In4AuPdSr2 [Amm2, no. 38] by BEEF-vdW -> density of states within about 0.2 eV of the Fermi level 0.423 states/eV per atom
BaMn2Ge2 [I4/mmm], (100) surface, 8.1 Å film by DFT (PBEsol) -> surface energy 1.00 J/m2
NbLuSr2O6(010) surface [P21/c, no. 14], film 5.8 angstroms in thickness by HSE06 hybrid DFT -> computed smallest direct gap 4.349 eV
Heusler AlRu2Nb, Cr_Al defect, site fraction 1/8 by MACE-MPA-0 (machine-learned potential) -> substitution energy 2.46 eV
Ca3Cu2Ga9 [C2/m], neutral Ga vacancy (6-fold site), 28-atom cell by AM05 -> density of states within about 0.4 eV of the Fermi level 0.310 states/eV per atom
In3AlBa6O12 [Amm2, no. 38] by DFT (PBEsol) -> volume 16.4 Å³/atom
zinc-blende MgSe by DD-r2SCANH -> computed widest gap near the Fermi level 4.570 eV, computed gap between filled and empty levels 4.570 eV; vs experiment: band gap 4.0 eV (zincblende)
Al2GaCu8 [P-1, no. 2], Ni_Cu defect (site 3 of 4), site fraction 1/24 by HSE12 -> density of states within about 0.4 eV of the Fermi level 0.202 states/eV per atom
NbHfLaN3 [P21/m, no. 11], neutral V_Nb defect, supercell size: 24 atoms by r2SCAN+SOC -> density of states within about 0.4 eV of the Fermi level 0.244 states/eV per atom
Co5Fe4 [I4/mmm, no. 139], Ru_Fe defect, site fraction 1/12 by r2SCAN+rVV10 (remark: doubtful: it includes the strain energy of another functional's geometry) -> substitution energy 0.82 eV
Nb2SnBaO8(100) surface [C2/m, no. 12], film 9.0 angstroms in thickness by HISS+SOC -> electron affinity 4.06 eV
CoMo5Ta6 [Immm, no. 71] by DFT (PBEsol) -> volume 15.9 Å³/atom